DFT results

DFT-LDA predicts that the palladium germanide Pd3Ge2 (No. 187) (remark: doubtful: it includes the strain energy of another functional's geometry) has an E_form of -0.3 eV per atom.
DFT (PBE) gives molybdenum mononitride (No. 189) an E_form of -0.2 eV per atom. When MoN (phase not stated) is measured, the formation enthalpy is -70 kJ/mol.
MACE-MPA-0 (machine-learned potential) gives the platinum manganese antimonide PtMnSb (No. 119) (remark: not the ground state; doubtful) an E_form of -0.4 eV per atom.
DFT (PBE) predicts that intermetallic Mn2Fe2PdNi3 (No. 47) has an E_form of 0.0 eV per atom.
PET-OMat-S (machine-learned potential) gives the indium gallium arsenide In2GaAs3 (No. 44) an E_form of -0.3 eV per atom.
PET-OMAD-S (machine-learned potential) gives intermetallic TlGaBi2 (No. 123) an E_form of 0.0 eV per atom.
optB88-vdW gives GeBiSbSe4 (No. 160) (remark: doubtful: it includes the strain energy of another functional's geometry) an E_form of -0.3 eV per atom.
DFT (PBE) gives zinc germanium nitride (No. 14) an E_form of -0.1 eV per atom.
PET-OMAD-S (machine-learned potential) predicts that Ga3NPAs (P3m1) has an E_form of -0.2 eV per atom.
DFT (PBEsol) gives ordered Ga0.6Al0.4Sb (No. 5) (remark: doubtful: it includes the strain energy of another functional's geometry) an E_form of -0.1 eV per atom.
PET-MAD-S 1.6 (machine-learned potential) predicts that the titanium tantalum niobium carbide TiTa2NbC4 (No. 10) has an E_form of -0.8 eV per atom.
vdW-DF-cx gives Al2GaN2P (No. 4) (remark: doubtful: it includes the strain energy of another functional's geometry) an E_form of -0.9 eV per atom.
DFT (PBE) predicts that FeB-type hafnium monosilicide (No. 62) (remark: doubtful: it includes the strain energy of another functional's geometry) has an E_form of -0.8 eV per atom. When HfSi (Pnma) is measured, the formation enthalpy is -34 kcal/mol, or -0.737 eV/atom (298 K, listed as formation energy).
r2SCAN+rVV10 predicts that TiSeTe (No. 156) (remark: doubtful: it includes the strain energy of another functional's geometry) has an E_form of -1.1 eV per atom.
DFT (PBEsol) predicts that Y3AlO6 (R3) (remark: doubtful: it includes the strain energy of another functional's geometry) has an E_form of -3.4 eV per atom.
DFT (PBEsol) predicts that the titanium nickel gallium boride Ti3Ni3Ga2B (No. 38) has an E_form of -0.4 eV per atom.
DFT (PBEsol) predicts that intermetallic MnNi3 (No. 187) (remark: doubtful) has an E_form of 0.0 eV per atom.
DFT (PBE) gives the yttrium scandium aluminum nitride Y3Sc2AlN6 (No. 156) an E_form of -1.6 eV per atom.
r2SCAN meta-GGA predicts that the magnesium cadmium hafnium oxide MgCdHf2O6 (No. 146) (remark: doubtful: it includes the strain energy of another functional's geometry) has an E_form of -3.2 eV per atom.
PET-OMat-S (machine-learned potential) predicts that the tantalum niobium molybdenum carbide Ta2Nb2MoC5 (No. 44) has an E_form of -0.4 eV per atom.
DFT-LDA predicts that the scandium aluminum tantalum oxide ScAlTa2O8 (No. 44) (remark: doubtful: it includes the strain energy of another functional's geometry) has an E_form of -3.4 eV per atom.
DFT (PBE) predicts that the thulium cobalt boride Tm3Co11B4 (No. 191) has an E_form of -0.4 eV per atom.
MACE-MPA-0 (machine-learned potential) gives HfZr2TiO8 (R-3m) an E_form of -3.4 eV per atom.
DFT-LDA predicts that intermetallic Mn2Al2PbSn (No. 99) has an E_form of 0.1 eV per atom.